First-principles data

bond-breaking step that turns adsorbed AlH(CH₃)F into adsorbed AlH(CH₃) plus fluorine adatom on Al/Ir-terminated IrAl(110); r2SCAN+rVV10//rev-vdW-DF2 (remark: the same calculation in rev-vdW-DF2 missed its lab check; a bond is so stretched that an adsorbate may be little more than its pieces; the saddle has no imaginary mode on a rigid slab); Ea from the adsorbed reactant: 1.08 eV
a-Al₂O₃ on a-Si₃N₄, O atom (bonded to 1 Si at 1.67 Å and 2 Al at 1.80 to 2.25 Å; 0.4 Å into the amorphous Al2O3 from the interface) in a stack; PBEsol ΔSCF on HSE06 geometries (remark: atoms' shifts narrowly missed their lab check; one small model of the interface); oxygen 1s binding energy minus its average over the interior of the amorphous Al₂O₃ layer: -0.52 eV; initial-state ΔBE(O 1s) vs. mean line in the a-Al₂O₃ interior: -0.16 eV; final-state (relaxation) component of the O 1s chemical shift referenced to the mean peak position inside the amorphous Al₂O₃: -0.36 eV
amorphous phase of In-Ga-Zn-O with 5:1:3 cation stoichiometry, O atom (bonded to 2 In, 1 Ga and 1 Zn; 3.12 Å from the defect) at an O vacancy (charge 0; the missing O was bonded to 2 In and 2 Zn; nearest metals Zn at 1.7 Å, Zn at 1.8 Å, In at 2.4 Å, In at 2.7 Å and Zn at 2.7 Å); LAK on r2SCAN geometries (remark: such values missed their lab check; a learned potential made the glass); ¹⁷O C_Q: -3.38 MHz
NH₂/NH-terminated amorphous Si₃N₄ after structural rearrangement, one impact of a neutral 15 eV Ar atom, perpendicular impact on a slab at 0 K, lateral offsets of 1.12 Å from N lying 4.2 Å below the uppermost host atom and 0.41 Å from Si lying 5.2 Å below it, depth negative above that atom; r2SCAN molecular dynamics (remark: the total energy wasn't well conserved; one trajectory, not a mean; a learned potential made the glass); potential energy gained by the system at time 1.3 fs: -0.01 eV; potential energy gained by the system at time 8.8 fs: 0.05 eV; potential energy gained by the system at time 16.3 fs: 0.24 eV; potential energy gained by the system at time 23.8 fs: 0.50 eV; potential energy gained by the system at time 31.3 fs: 0.77 eV; potential energy gained by the system at time 38.8 fs: 1.63 eV
elementary step RhCl(CO)₂* → RhCl(CO)* + CO* over Rh(111) in the presence of 6.0 preadsorbed CH₃ species per nm², 1.01 nm² of surface per periodic cell; harmonic transition-state theory on optB88-vdW//rev-vdW-DF2 (remark: the same calculation in rev-vdW-DF2 missed its lab check on clean surfaces' barriers; the barrier may be too high, as the path starts above the reactants' lowest state; the layer rearranges into a higher form than its reference, and a lower one may exist; the search may have missed a lower arrangement of the layer; may be too fast, as any rise to the separated fragments isn't counted); log10(kf/s⁻¹) at 200 °C: 9.6; log10(kf/s⁻¹) at 300 °C: 10.2; log10(kf/s⁻¹) at 400 °C: 10.5; log10 of the unblocked reaction probability per gas-surface encounter at 300 °C (no blocking by the layer): 0.0
gas-phase protolysis TiCpCl3 + HCOOH → Ti(HCOO)CpCl2 + HCl; ωB97X-D3(BJ); R_Ti–Cl (reacting bond in reactant 1): 2.21 Å; Mayer bond order (MBO) of the reactive Ti–Cl bond in the first reactant: 1.14; Hirshfeld atomic charge on titanium in reactant 1: 0.35 e; d(H–O) of the reacting bond in the second reactant: 0.97 Å; Mayer's bond order for the reacting hydrogen-oxygen bond in the second-listed reactant: 0.95
neutral loss of NH₃ on electron ionization of gaseous Mo(CO)(NH₃) (products: Mo(CO)⁺ + NH₃ + 2 e⁻); B2GP-PLYP-D3(BJ)//ωB97X-D3(BJ) (remark: not checked against measurements); Eth (thermochemical, 0 K): 7.38 eV
amorphous SiO2 with 4.1 OH per nm², reaction O-H* + HfCp2Cl2 → O-Hf(C5H5)2Cl* + HCl (HfCp2Cl2 = dichlorobis(cyclopentadienyl)hafnium) at a full inhibitor layer of acetic acid (bound by AcOH + OH* → C2H3O2* + H2O; 3.4 per nm²), 1.45 nm² cell, gas at 10 Pa; transition-state theory on optB88-vdW//r2SCAN+rVV10 (remark: not checked against measurements; a spectator ligand has slipped on or left its metal; an unconfirmed saddle; one patch of a glass that a learned potential made; the slab has a lower form; with estimated vibrations); log10 k_fwd (k_fwd in s⁻¹, adsorbed reactant) at 250 °C: -14.5
HfCp2Me2 adsorbed on TiN(111), with a full layer of NH in the places of the next N, non-dissociative adsorption, θ = 1.08 nm⁻²; rev-vdW-DF2 (remark: not checked against measurements; an idealized termination); E_ads (negative for stable adsorption): -0.67 eV
gaseous Ni(CO)3(CNMe), name: tricarbonyl(methyl isocyanide)nickel; binary-encounter-Bethe (BEB) theory on Hartree-Fock orbitals with an ωB97M-V threshold (remark: not checked against measurements; its ionization threshold is unsure; Hartree-Fock's electronic state may differ from DFT's); peak value of the total electron ionisation cross-section Q_ion: 16.4 Å²; E(σ_max) for electron-impact ionization: 102 eV
the reaction AlH(CH3)2I* → AlH(CH3)I* + CH3* on Al-terminated Al3Ta(110); r2SCAN+rVV10//rev-vdW-DF2 (remark: this method puts whole depositions too far uphill); reaction energy relative to isolated adsorbed species, without coadsorbate interactions: -0.45 eV
aqueous cleavage of the Si-O bond of Si(CH3)3-OSiH3 (a cluster model of a low-k organosilicate) by HO2⁻ (keeping its O-O bond), 3 additional explicit H₂O, etchant at 1 mol L⁻¹, associative reaction path; ωB97M-V/C-PCM//B3LYP-D4 (remark: this method missed its lab check); Gibbs free energy of association of the separated reactants into the reactant complex at 25 °C: 30.4 kJ mol⁻¹; Gibbs energy of activation Δ‡G for TS1 measured from the isolated reactants (formation of the Si-O bond, 25 °C): 52.4 kJ mol⁻¹; relative Gibbs energy of the intermediate adduct (25 °C, separated reactants taken as zero): 47.6 kJ mol⁻¹; Gibbs free energy of TS2 (Si–O bond cleavage) relative to the separated reactants at 25 °C: 61.3 kJ mol⁻¹; G(product complex) − G(separated reactants) at 25 °C: 11.7 kJ mol⁻¹